Simulation summary

1. GaAl2P2As [P3m1, #156], biaxial ε∥ = +1%, (0001) plane: DFT (LDA) hole effective mass (harmonic mean over directions) 0.255 m₀, E_strain 2.367 meV per atom, average in-plane stress (tensile positive) 1.820 GPa
2. CdCl2-type CdBr2 [R-3m], +4.5% uniaxial strain along [11-20]: DFT (LDA) (remark: doubtful) hole effective mass (harmonic mean over directions) 1.093 m₀
3. Li3P (trilithium phosphide) [Fm-3m, #225]: DFT-PBE hole effective mass (harmonic mean over directions) 0.415 m₀
4. half-Heusler HfPtGe, [001] axis strained uniaxially by +0.8%: DFT-PBE hole effective mass (harmonic mean over directions) 0.319 m₀
5. Al3P2As [P3m1, #156]: DFT-PBE hole effective mass (harmonic mean over directions) 0.306 m₀
6. ZnSiN2 [R-3m], -0.8% biaxial strain in the (0001) plane: DFT-PBE hole effective mass (harmonic mean over directions) 0.674 m₀, E_strain 2.242 meV per atom, average in-plane stress (tensile positive) -4.975 GPa
7. ordered Sn0.5Si0.5O2 [I41md, #109]: DFT-PBEsol hole effective mass (harmonic mean over directions) 1.372 m₀, G_VRH 94.97 GPa, VRH-averaged elastic modulus E 248.5 GPa, ω_max(Γ) of the simulation cell 854.9 1/cm, Poisson's ratio (Hill) 0.308, polycrystalline longitudinal sound velocity 7.677 km/s
8. ordered AlP0.5As0.5 [P3m1, #156], biaxial ε∥ = +1.2%, (11-20) plane: DFT-PBEsol hole effective mass (harmonic mean over directions) 0.316 m₀, E_strain 2.970 meV per atom, average in-plane stress (tensile positive) 1.871 GPa